{"formula": "H-terminated Si(110) (one H per surface Si atom)", "case": "etch step (*Si)(*SiH)2SiF + HF(g) + HF(g) → (*Si)(*SiH)SiF2 + *SiH2 + HF(g) (HF breaking the Si-Si chain bond, with a second HF as the proton's relay), A_cell = 1.25 nm²", "xc": "r2SCAN+rVV10", "remark": "its k-points omit Γ, so the gap may be too wide", "E_LUMO − E_vac of the slab (after the step, any gaseous product desorbed) [eV]": -3.45}